First-principles data

Task: estimate the RPBE result for an orthorhombic Al2Be11Pd13(010) slab [Cmmm, orthorhombic].
Answer: ΔE_C (RPBE) 4.31 eV, E_ads of CH3 (RPBE) 0.79 eV and ΔE(*C) − ΔE(*CH3) (GGA-RPBE) 3.52 eV

Task: estimate the RPBE result for triclinic Cu21IrMg14Rh6 [P-1, triclinic] (remark: +2.26 eV and +2.14 eV on other faces).
Answer: ΔE_C (RPBE) 2.64 eV

Task: estimate the RPBE result for an orthorhombic Al2Be7Pd9(010) slab [Cmmm, orthorhombic].
Answer: ΔE_C (RPBE) 4.20 eV, E_ads of CH3 (RPBE) 0.84 eV and ΔE(*C) − ΔE(*CH3) (GGA-RPBE) 3.36 eV

Q: What does RPBE give for the (010) surface of YIrSn2 [Cmcm] (slab: large)?
A: The ΔE_C (RPBE) is 3.33 eV, the E_ads of CH3 (RPBE) is 0.80 eV and the ΔE(*C) − ΔE(*CH3) (GGA-RPBE) is 2.53 eV.

Q: What does RPBE give for orthorhombic MoNi2P4W [Pmmn, orthorhombic] (slab: large)?
A: The ΔE_C (RPBE) is 2.06 eV.

Task: estimate the RPBE result for an orthorhombic C2CoTh(111) slab [Amm2, orthorhombic].
Answer: ΔE_C (RPBE) 2.26 eV, E_ads of CH3 (RPBE) -0.13 eV and ΔE(*C) − ΔE(*CH3) (GGA-RPBE) 2.39 eV

Q: What does RPBE give for a hexagonal B3Re(10-10) slab [P-6m2, hexagonal]?
A: The ΔE_C (RPBE) is 1.70 eV, the ΔE_O (RPBE) is -0.45 eV and the ΔE_C* − ΔE_O* (RPBE) is 2.15 eV.

Task: estimate the RPBE result for an orthorhombic CoPTi(210) slab [Pnma, orthorhombic] (slab: large).
Answer: ΔE_C (RPBE) 2.26 eV, ΔE_O (RPBE) -0.71 eV and ΔE_C* − ΔE_O* (RPBE) 2.97 eV